CoAs (Pnma), (010) surface, 6.9 Å film
functional: r²SCAN
WF: 5.00 eV

AlIn6 (C2/m, No. 12), (100) facet, 11.7 Å film
functional: r2SCAN+D3(BJ)-ATM
WF: 3.96 eV